HfTiS₄ in P-3m1, periodic 4/4 multilayer by r2SCAN+D3(BJ) (remark: doubtful) -> harmonic average of the effective mass of holes over crystal directions 2.552 m₀